Simulation summary

Ba<sub>2</sub>ScTaO<sub>6</sub> (#123), neutral antisite scandium on the barium sublattice (Sc<sub>Ba</sub>), 30-atom cell, μ<sub>i</sub> = μ<sub>i</sub>(pure element) / r2SCAN meta-GGA / formation energy: 0.89 eV
RuPd (P4/mmm) / DFT (PBE) / density of states within about 0.4 eV of the Fermi energy: 1.489 states/eV per atom / arithmetic mean of the Voigt and Reuss shear moduli: 111.9 GPa / Young's modulus (Voigt–Reuss–Hill average): 290.0 GPa / orientationally averaged unscreened plasma frequency: 7.667 eV / intraband plasma energy for polarisation parallel to the basal plane: 7.585 eV / ħω_p,c: 7.828 eV